First-principles data

| compound | case | functional | remark | log10 of the uptake rate on TiN(100) over that on Si3N4 at 150 °C | log10 of the uptake rate on TiN(100) over that on Si3N4 at 250 °C |
|---|---|---|---|---|---|
| pristine TiN(100) compared to amorphous Si3N4 bearing NH2 (4.3 nm⁻²) and NH (4.3 nm⁻²) | initial uptake of RuO4 after the inhibitor N,N-dimethylaniline (100 Pa; a layer with a one-molecule gap in each cell wherever it stays), precursor at 10 Pa | transition-state theory on rev-vdW-DF2//r2SCAN+rVV10 (no better than guessing on published processes) | this method missed its lab check on sticking probabilities; first steps on ideal surfaces, not a film's selectivity; one patch of a glass that a learned potential made; the slab has a lower form; this approach missed its lab check on selectivity | 9.5 | 9.0 |